| crystal | method | result |
|---|---|---|
| R3m GeTe(11-20) on I-42d CuGaS2(110), fit 2 | r²SCAN+rVV10 with HSE06 band edges | valence band discontinuity ΔEv (positive if higher in GeTe) 0.803 eV; conduction band discontinuity ΔEc (positive if higher in GeTe) -0.675 eV |
| MoSeS on In2Se3-tet | r²SCAN+rVV10 | interface binding energy 14.7 meV/Å²; vertical distance between the layers 3.41 Å; potential step due to the interface dipole 0.0565 eV |